DFT-PBE predicts that TaNbC2 (space group P-6m2, no. 187) has a bulk modulus K of 281 GPa.
DFT-PBEsol gives a neutral P vacancy (next to 1 Al and 3 Ga) in GaAlP2 (space group Pmn21) (under +1.5% of biaxial strain in the (001) plane, 32-atom cell) (remark: doubtful: the moment doesn't fit the electron count, so bands are partly filled on this k-mesh) a cell spin magnetic moment of 0.521 Bohr magnetons and a maximum local spin moment of 0.067 Bohr magnetons.
DFT (r2SCAN) gives a Re2AlB2(110) slab (space group Cmmm, no. 65) (film 8.8 angstroms in thickness) a density of states within about 0.2 eV of the Fermi energy of 0.535 states/eV per atom.
HSE03 predicts that W2Se3Te (space group P3m1, no. 156) has a calculated widest gap in the density of states around EF of 1.167 eV and a calculated energy separation between the highest filled and lowest empty states of 1.167 eV.
PBE+D3(BJ) predicts that a nanosheet of MoReS4 (space group C2/m, no. 12) (1 layer thick) has a density of states within about 0.2 eV of the Fermi energy of 0.505 states/eV per atom.
HSE06@PBE predicts that a neutral O vacancy (V_O) (site 4 of 5) in silicon(IV) oxide (space group C2, no. 5) (24-atom supercell) has a calculated widest gap in the density of states around EF of 6.271 eV and a calculated energy separation between the highest filled and lowest empty states of 6.271 eV. Experiment gives undoped SiO2 (phase not stated) a band gap of 8.8 eV (approximate value).
PBE+D3(BJ) gives a neutral Zr-on-Hf antisite defect (Zr_Hf) in Hf2ZrSe6 (space group P-3m1, no. 164) (36-atom supercell) an average outward displacement of the defect's nearest neighbors of 0.017 Å and a maximum atomic displacement in the host lattice of 0.018 Å.
DFT-PBE predicts that the (11-20) surface of Al2NP (space group R3m) (5.2 Å film) has a calculated min. direct gap of 0.797 eV.
DFT-PBE gives a neutral Bi-on-Se antisite defect (Bi_Se) in a sheet of Bi2Te2Se (35 atoms per supercell, pure elements as reference) an energy of formation of 1.9 eV.
DFT-PBEsol predicts that a neutral Ga vacancy (V_Ga) in GaAlN2 (space group P3m1, no. 156) (36-atom supercell) (remark: doubtful: the moment doesn't fit the electron count, so bands are partly filled on this k-mesh) has a cell spin magnetic moment of 2.12 Bohr magnetons and a maximum local spin moment of 0.396 Bohr magnetons.
hybrid DFT (HSE06) predicts that a nanosheet of Ge3Bi3SbAs2Se12 (remark: doubtful) has a conduction band minimum below the vacuum level of 4.6 eV.
DFT-PBEsol predicts that a half-Heusler ScPdSb(110) slab (space group F-43m, no. 216) (film 8.9 angstroms in thickness) has a surface energy γ of 1.4 J/m².
SCAN gives indium metal (space group P6_3/mmc, no. 194) a density of states within about 0.2 eV of the Fermi energy of 0.449 states/eV per atom and a mean magnitude of the group velocity on the Fermi surface of 14.36 10⁵ m/s.
DFT-PBEsol predicts that a CuPt-type InGaP2(11-20) slab (film 4.1 angstroms in thickness) has a conduction band minimum below the vacuum level of 3.6 eV.
DFT-PBE gives a w-boron nitride(11-20) slab (space group P6_3mc, no. 186) (film 8.9 angstroms in thickness) a conduction band minimum below the vacuum level of 2.8 eV. In the lab, BN (cubic, F-43m) shows an electron affinity of -0.3 eV.
DFT-PBE predicts that CuBiTeSe (space group Pmc2_1, no. 26) (remark: doubtful) has a density of states within about 0.2 eV of the Fermi energy of 0.093 states/eV per atom.